Computed values

crystal	space group	observed	theory	result
Mg2Si	Fm-3m	band gap = 0.78 eV (anti-fluorite)	DD-RSH-CAM	computed band gap 0.54 eV
SrF2	Pnma	SrF2 (Fm-3m): cohesive energy = 5.28 eV per atom (heats of formation); SrF2 (fluorite, Fm-3m): density = 4.24 g/cm³	DFT (r2SCAN)	density 4.74 g/cm3; energy above the lowest-energy combination of other phases 27 meV/atom; atomization energy per atom 5.40 eV atom⁻¹
magnesium nickel boride MgNiB	Pnma	-	DFT (PBE)	net magnetization 0.00 μB per atom
MgMn3Sn2	P4mm	-	DFT (r2SCAN)	cell volume per atom 20.2 Å³/atom
KZn4As3	R-3m, no. 166	-	hybrid DFT (HSE06)	computed min. direct gap 0.68 eV
potassium sodium aluminum arsenide K<sub>2</sub>NaAlAs<sub>2</sub>	Ibam	-	r2SCAN+rVV10	shear modulus of elasticity 17 GPa; Young's modulus of elasticity 42 GPa
CN2S2F2	Fmm2	-	r2SCAN+D4	E<sub>f</sub> -0.34 eV atom⁻¹
barium calcium iron oxide BaCaFe<sub>2</sub>O<sub>5</sub>	P4/mmm	-	DFT (r2SCAN)	net magnetization 0.00 μB per atom
LaMnSb2	P4/nmm	-	DFT (r2SCAN)	compression modulus 63 GPa
intermetallic SrTl<sub>2</sub>	P6<sub>3</sub>/mmc	-	DFT (PBE)	computed band gap 0.00 eV
CsBH4S4	I-4	-	DFT (r2SCAN)	cell volume per atom 19.3 Å³/atom
L12 TiCo3	Pm-3m	-	PBEsol+DMFT at 600 K with a fixed double counting, paramagnetic	band gap of the paramagnetic state from DMFT 0.0 eV; DFT+DMFT mass enhancement factor 1.6; Sommerfeld constant per formula unit calculated within DMFT 23.1 mJ/(mol K²); maximum DMFT instantaneous local moment √⟨m_z²⟩ 1.48 μB; maximum persistent local magnetic moment along one axis in the paramagnetic state (DMFT) 0.3 μB